Calculated properties

We ran r2SCAN on the W-Fe-Be compound WFe2Be (space group Fm-3m) and found that its mean Bader basin volume (W) is 16.4 Å³, its mean Bader basin volume (Fe) is 13.5 Å³ and its mean Bader basin volume (Be) is 3.5 Å³.